DFT results

Within DFT (PBEsol), diffusion of the pair of substitutional O and a vacancy on N sites along the (0001) twin boundary in WC-type TaN (remark: not checked against measurements) is found to have a segregation energy from the same defect in bulk TaN (negative if bound) of -1.88 eV.